DFT results

Task: estimate the r2SCAN meta-GGA result for B3 C2 Na5 O10 in P1̄.
Answer: density 2.16 g/cm³, energy above competing phases 178 meV/atom and cohesive energy 5.36 eV/atom

Q: What does r2SCAN meta-GGA give for As2 Ba1 Cu2 Sr1 in P3̄m1?
A: The density is 5.87 g/cm³, the energy above competing phases is 1 meV/atom, the cohesive energy is 3.82 eV/atom and the states at Fermi level is 0.06 per eV per atom.

Q: What does r2SCAN+rVV10 give for Rb2MoO4 in C2/m?
A: The density is 4.01 g/cm³, the energy above competing phases is -156 meV/atom and the cohesive energy is 5.02 eV/atom.
In the lab, it shows a density of 3.85 g/cm³.

Task: estimate the r2SCAN+U result for F1 H1 Mg1 Ni1 O2 in P3m1.
Answer: density 3.87 g/cm³